Computed values

r2SCAN predicts that the Co7Ge4(10-11) surface in P-6m2 (terminated by half a layer of Ge over Co) has a vacuum work function of 4.59 eV.

r2SCAN gives the TmRh3C(110) surface in Pm-3m (terminated by TmRhC over 2 Rh) a vacuum work function of 3.68 eV.